| Crystal | Space group | System | Method | Result |
|---|---|---|---|---|
| AgPd2AuF8 | P-1 | - | hybrid DFT (HSE06) | calculated bandgap 1.08 eV |
| Ca3Ag3SbAs2 | P-62m | - | DFT (r2SCAN) | d$_{NN}$(Ag–As) 2.76 Å; d$_{NN}$(Ag–Sb) 2.88 Å; d$_{NN}$(Ca–As) 3.08 Å |
| SrMg$_{2}$InSn | I4mm, No. 107 | - | DFT (r2SCAN) | Sr 4d contribution to N(E$_{F}$) in states per eV per Sr atom 0.23; In 5s contribution to N(E$_{F}$) in states per eV per In atom 0.023; In 5p contribution to N(E$_{F}$) in states per eV per In atom 0.56; Sn 5s contribution to N(E$_{F}$) in states per eV per Sn atom 0.017; Sn 5p contribution to N(E$_{F}$) in states per eV per Sn atom 0.20 |
| Co6OF11 | P1 | - | r2SCAN+U | electric field gradient V$_{zz}$ at O -3.41 ×10²¹ V/m²; electric field gradient asymmetry η at the oxygen nucleus 0.30; absolute value of the nuclear quadrupole coupling constant of oxygen 2.11 MHz; highest O NQR frequency 0.622 MHz |
| Ca6Si2Bi | Immm | - | DFT (r2SCAN) | V/N 29.9 Å³/atom |
| Mo$_{3}$Cr$_{3}$C | Fd$\bar{3}$m, No. 227 | - | DFT (r2SCAN) | B$_{0}$ 217 GPa |
| La3Ag4Al2 | C2/m | - | DFT (r2SCAN) | reflectivity (450 nm) 50 %; reflectivity (550 nm) 56 %; reflectivity (633 nm) 61 %; reflectivity (650 nm) 62 % |
| Cr4Rh2Ir3 | C2/m | 193Ir Mössbauer spectrum | DFT (r2SCAN) | average isomer shift relative to Ir metal 1.12 mm/s |